GeSi3 in P3m1, -2% biaxial strain in the (0001) plane; PBEsol; theoretical band gap Eg 0.22 eV